With r2SCAN meta-GGA, we obtain for orthorhombic Tl2Ga2SeTe3 (space group Fmm2) a theoretical smallest valence-to-conduction band gap at the same k-point of 0.613 eV.